Computed values

| formula | system | method | remark | nuclear quadrupole coupling constant C_Q of ¹⁷O [MHz] |
|---|---|---|---|---|
| InGaZnO4 in the amorphous phase | O atom (bonded to 1 In, 1 Ga and 2 Zn; 3.47 Å from the defect) at interstitial H (charge +1; as a hydroxyl; nearest metals Zn at 2.3 Å, In at 2.5 Å, Zn at 2.6 Å, Ga at 2.6 Å and Zn at 2.8 Å) | LAK on r2SCAN geometries | such values missed their lab check; a learned potential made the glass | 3.50 |